| crystal | symmetry | system | functional | frequency of the lowest Γ-point optical mode (negative values denote imaginary frequencies) [cm^-1] |
|---|---|---|---|---|
| strontium copper oxide (SrCuO2) | P4/mmm | on the lattice of CaCuO2 | PBEsol+D4 | 157.9 |